Simulation summary

According to HSE06 hybrid DFT, orthorhombic BeSiP2 (#33) has a theoretical band gap of 1.89 eV.